Calculated properties

Compound, Space group, System, Method, Remark, log10 of the helium solubility (atoms per host atom) at 100 °C, log10 of the helium solubility (atoms per host atom) at 400 °C, log10 of the helium solubility (atoms per host atom) at 800 °C
iridium, "Fm-3m, #225", "He–vacancy complex, exposed to He at a partial pressure of 1 bar, vacancy population equilibrated, in the absence of compound formation", r2SCAN+rVV10 on rescaled r2SCAN geometries, not checked against measurements, -51.7, -31.5, -22.1